Calculated properties

Compound	Space group	System	Theory	Result
In<sub>4</sub>Ga<sub>2</sub>As<sub>5</sub>Sb	P3m1, no. 156	neutral Sb antisite on the Ga site (SbGa) (next to 4 As), simulation box of 36 atoms	GGA-PBE	mean radial displacement of the defect's first coordination shell (positive outward) 0.230 Å; maximum host-atom displacement 0.294 Å
PtNiS<sub>2</sub>	R3m, no. 160	-	rev-vdW-DF2	lattice constant a 3.501 Å; length of lattice vector c 18.41 Å